{"formula": "Al2SbAs", "sg": "P-4m2", "case": "Ge_{Sb} center, alloy with an ordered atomic arrangement", "xc": "hybrid DFT (HSE06)", "closest germanium–aluminum distance, charge state 0 [Å]": 2.46, "Ge dopant offset from the lattice site at q = 0 [Å]": 0.09, "closest germanium–aluminum distance, charge state -1 [Å]": 2.44, "Ge dopant offset from the lattice site at q = -1 [Å]": 0.00}